Simulation summary

According to HSE06 hybrid DFT, interstitial Te in GeSb2Te4 (space group R3m) (remark: further charges may be stable) has a (0/2-) CTL above the VBM of 0.09 eV and a (0/2-) CTL below the CBM of 0.32 eV. At the r2SCAN with HSE06 band edges level, a Tb substitutional on Ba (Tb_Ba) in norsethite barium magnesium carbonate (space group R-3c) (remark: further charges may be stable; 4f levels left out) shows a (+/-) CTL above the VBM of 4.71 eV, a (+/-) CTL below the CBM of 1.57 eV and a (-/2-) CTL below the CBM of 0.77 eV. According to HSE06 hybrid DFT, a vacant Sb site (Va_Sb) in tetragonal GaNi2Ti2Sb (space group I-42d) has a (+/0) CTL above the VBM of 0.49 eV and a (+/0) CTL below the CBM of 0.22 eV. According to HSE06 hybrid DFT, a C substitutional on Bi (C_Bi) in tetragonal BiAlNi2Ti2 (space group I-42d) has a (+/0) CTL above the VBM of 0.14 eV, a (+/0) CTL below the CBM of 0.52 eV, a (0/-) CTL above the VBM of 0.20 eV and a (0/-) CTL below the CBM of 0.46 eV. At the r2SCAN+rVV10 with HSE06 band edges level, a Se interstitial (Se_i) in orthorhombic Ba5Se4S (space group Immm) shows a (2+/0) CTL above the VBM of 0.28 eV, a (0/2-) CTL above the VBM of 2.46 eV and a (0/2-) CTL below the CBM of 0.38 eV. According to r2SCAN with HSE06 band edges, a Re substitutional on Mo (Re_Mo) in hexagonal Mo3Mg2O8 (space group P63mc) (remark: further charges may be stable) has a (+/0) CTL above the VBM of 1.69 eV and a (+/0) CTL below the CBM of 1.29 eV. According to HSE06 hybrid DFT, Fe on In's site in zinc-blende InP (space group F-43m) has a (0/-) CTL above the VBM of 0.58 eV and a (0/-) CTL below the CBM of 0.84 eV. When InP (F-43m) is measured, the defect level above the valence band is 0.7 eV (for Fe, single acceptor (0/-)) and the defect level below the conduction band is 0.63 eV (for Fe, deep acceptor, Fe3+ on In site). At the r2SCAN with HSE06 band edges level, a Ti substitutional on Nb (Ti_Nb) in columbite magnesium niobate shows a (+/-) CTL above the VBM of 1.31 eV and a (+/-) CTL below the CBM of 3.89 eV. According to r2SCAN with HSE06 band edges, a vacant Ti site (Va_Ti) in monoclinic TiSrSiO5 (space group C2/c) (remark: further charges may be stable) has a (+/0) CTL above the VBM of 2.06 eV and a (+/0) CTL below the CBM of 2.46 eV. At the r2SCAN with HSE06 band edges level, a Mo substitutional on vanadium (Mo_V) in orthorhombic VBiCa2O6 (space group Cmc21) shows a (+/0) CTL above the VBM of 2.86 eV and a (+/0) CTL below the CBM of 1.34 eV. At the r2SCAN with HSE06 band edges level, a Ta interstitial (Ta_i) in fergusonite yttrium tantalate (space group C2/c) (remark: further charges may be stable) shows a (3+/+) CTL above the VBM of 3.67 eV and a (3+/+) CTL below the CBM of 2.04 eV. At the r2SCAN with HSE06 band edges level, a N substitutional on O (N_O) in trigonal Bi2SrO6 (space group P-31m) shows a (+/0) CTL above the VBM of 1.76 eV and a (+/0) CTL below the CBM of 1.01 eV. According to HSE06 hybrid DFT, an Ag-on-Sn antisite (Ag_Sn) in orthorhombic SnAg2GeS4 (space group Pmn21) has a (-/3-) CTL above the VBM of 1.96 eV and a (-/3-) CTL below the CBM of 0.23 eV. At the HSE06 hybrid DFT level, a B-on-Se antisite (B_Se) in chalcopyrite CuBSe2 (space group I-42d) (remark: further charges may be stable) shows a (0/-) CTL above the VBM of 0.45 eV, a (0/-) CTL below the CBM of 1.95 eV, a (-/3-) CTL above the VBM of 1.70 eV and a (-/3-) CTL below the CBM of 0.70 eV. According to HSE06 hybrid DFT, a vacant B site (Va_B) in monoclinic Tl3BSe3 (space group P21/m) has a (-/3-) CTL above the VBM of 0.72 eV and a (-/3-) CTL below the CBM of 0.51 eV. At the HSE06 hybrid DFT level, N on Se's site in Na2PtSe2 (space group Cmc21) (site 4a at 0 0.05 0.26) shows a (0/-) CTL above the VBM of 1.47 eV and a (0/-) CTL below the CBM of 0.35 eV. At the r2SCAN with HSE06 band edges level, O vacancy in MgCd7O8 (space group P3m1) (site 1b at 1/3 2/3 0.89) (remark: further charges may be stable) shows a (2+/0) CTL above the VBM of 1.17 eV and a (2+/0) CTL below the CBM of 0.29 eV. According to r2SCAN+rVV10 with HSE06 band edges, a Hg interstitial (Hg_i) in orthorhombic Hg2MgS3 (space group Imm2) (remark: further charges may be stable) has a (+/0) CTL above the VBM of 1.53 eV. At the PBE0 level, Mg on Al's site next to Mg on Al's site in rhombohedral LaAlO3 (space group R-3c) (remark: the host may rearrange around Mg_Al–Mg_Al(+1); the host may rearrange around Mg_Al–Mg_Al(0); a level of Mg_Al–Mg_Al may be missing) shows a (+/0) CTL above the VBM of 0.65 eV. At the r2SCAN with HSE06 band edges level, Cl on O's site in WO3 (space group P-421m) (site 4e at 0.24 0.74 0.51) (remark: further charges may be stable; The perfect crystal gains by a distortion that a defect or a carrier set off in another calculation, so it is probably unstable at 0 K, and these numbers are for the undistorted form) shows a (+/0) CTL above the VBM of 2.47 eV. At the HSE06 hybrid DFT level, a H interstitial (H_i) in orthorhombic In2AuCuS4 (space group Fmm2) (remark: further charges may be stable) shows a (+/-) CTL above the VBM of 1.64 eV and a (+/-) CTL below the CBM of 0.11 eV. According to r2SCAN with HSE06 band edges, a vacant Mg site (Va_Mg) in LiNbO3-type magnesium titanate (space group R3c) has a (3+/2+) CTL above the VBM of 0.82 eV and a (2+/+) CTL above the VBM of 0.96 eV. According to HSE06 hybrid DFT, an Al interstitial (Al_i) in CuAu-ordered AlInAs2 (remark: further charges may be stable) has a (2+/+) CTL above the VBM of 0.92 eV and a (2+/+) CTL below the CBM of 0.61 eV. According to r2SCAN with HSE06 band edges, a Cl substitutional on O (Cl_O) in wadsleyite (magnesium orthosilicate) (at (0, 0.25, 0.78) on a 4e lattice site) (remark: further charges may be stable) has a (+/0) CTL above the VBM of 6.54 eV and a (+/0) CTL below the CBM of 0.09 eV.